1. TiTaWCo (space group No. 216): HSE06 hybrid DFT electronic density of states near the Fermi level (within about 0.2 eV) 0.293 states/eV per atom, Fermi-surface average of vF 3.236 10⁵ m/s, isotropic shear modulus μ (Hill approximation) 107.7 GPa, polycrystalline Young's modulus (Hill) 277.8 GPa, elastic stiffness coefficient c11 411.6 GPa, elastic stiffness coefficient c12 124.4 GPa
2. Sc2HfZr3Al6 (space group P1): DFT (PBEsol) (remark: doubtful: it relaxed to a cell whose proportions differ from the given one's by over 8%) calculated electronic band gap 0.00 eV
3. V3CoNi3Si5 (space group R3m): MACE-MPA-0 (machine-learned potential) (remark: without LO-TO splitting) highest Γ-point phonon frequency 330 cm-1
4. FeCo2Pb (space group No. 225): HISS total magnetic moment per atom 1.75 μB per atom